optB86b-vdW run on cubic Mn3Ga (space group Fm-3m) (remark: without LO-TO splitting) finished: highest zone-center phonon frequency = 264 cm⁻¹